Calculated properties

formula; symmetry; case; method; remark; result; observed
Cd2Zn2S3Te; P3m1; -; Stillinger-Weber (force field); without LO-TO splitting; highest phonon wavenumber at q = 0 (without LO–TO splitting) 441 cm^-1; -
Sc3AlN4; P2/c; -; HSE06; -; computed band gap E_g 1.40 eV; -
wurtzite ZnTe; P63mc; (11-20) face, 8.5 Å slab; PBEsol; -; E_vac − E_VBM 5.35 eV; ZnTe (F-43m): ionisation energy = 5.79 eV
Co3Al8; C2/m; -; LDA; -; computed band gap E_g 0.00 eV; -
Al4PAs3; Amm2; neutral arsenic interstitial (As_i), relative to the pure elements, supercell of 64 atoms; r2SCAN; doubtful: it includes the strain energy of another functional's geometry; energy of formation 3.71 eV; -
Al3NPAs; Imm2; germanium substitutional on aluminum (Ge_Al) (site 1 of 3), 1 out of 15; TPSS; doubtful: it includes the strain energy of another functional's geometry; substitution energy 1.55 eV; -
SnSi3; P3m1; -; LAK; -; atomic volume 24.2 Å^3/atom; -
LaSi2NbO8; I-4m2; -; PBEsol; -; "C33 434.1 GPa; C44 53.20 GPa; Poisson's ratio (Voigt–Reuss–Hill average) 0.337; longitudinal sound speed in the polycrystalline material 7.471 km s⁻¹; speed of sound (shear waves, polycrystal) 3.702 km s⁻¹; Debye temperature derived from elastic moduli 543.3 K"; -
VCr2O6; P42/mnm; Fe substituting for V, 1 in 4; r2SCAN; doubtful: it includes the strain energy of another functional's geometry; substitution energy 4.76 eV; -
matlockite-type PbFBr; -; (100) face, 10.4 Å slab; HSE06@PBE; -; computed band gap E_g 3.76 eV; -
WC-type TaN; -; (11-20) face, 7.3 Å slab; PBE; -; D(E) averaged from about 0.2 eV below to about 0.2 eV above E_F 0.510 states/eV per atom; -
rhombohedral LaCuO3; -; (11-20) face, 11.0 Å slab; LDA; doubtful: the cells may differ in a second way, such as a distortion that only some of them made, so their differences needn't come from the stated change; WF 6.33 eV; -